Si₀.₅Ge₀.₅(100)-(2×1) with one H per dimer atom, etch step (*Ge)2(*SiH)GeH + H2O(g) → (*Ge)2GeH(OH) + *SiH2 (H2O breaking the Ge-Si dimer bond), 1.22 nm² surface cell / transition-state theory on RPBE//r2SCAN+rVV10 (remark: r2SCAN+rVV10 missed its lab check on barriers; one random arrangement of the alloy) / log10(rate/s⁻¹) per free site, from the gas at 1 Torr and 25 °C: -23.4 / log10(rate/s⁻¹) per free site, from the gas at 1 Torr and 250 °C: -12.1 / log10(rate/s⁻¹) per free site, from the gas at 1 Torr and 600 °C: -5.9
initially bare α-quartz SiO2(0001), closed by siloxane bridges, after replacing 0.7 O per nm² by 2 Cl each, reaction O(surface) + 2 HCl(g) → 2 Cl(surface) + H2O(g), 1.44 nm² cell / RPA@PBEsol//r2SCAN+rVV10 (remark: not checked against measurements) / mean reaction energy between zero coverage and this coverage: 0.44 eV
m-HfO₂, pair made of N substituting for O and Ti substituting for Hf, lowest-energy configuration for each charge state / r2SCAN meta-GGA (remark: not checked against measurements) / defect relaxation volume in charge state -1 at EF = E_VBM: -1.9 Å³ / defect relaxation volume in charge state -1 at EF = E_CBM: -2.8 Å³ / biaxial strain coefficient of the formation energy ((001) plane, tensile strain positive) in charge state -1, Fermi energy at the valence-band maximum: 59 meV/% / rate of change of formation energy with axial tensile strain, stress applied along [100] only, charge -1, electron chemical potential at the valence band maximum: -23 meV/%
the gas-phase reaction As(NMe2)3 → AsH(NMe2)2 + MeN=CH2 / r2SCAN-D4//PBE0-D3(BJ) (remark: not checked against measurements) / enthalpy of activation, ΔH‡, at T = 298 K for one step: 290.4 kJ mol⁻¹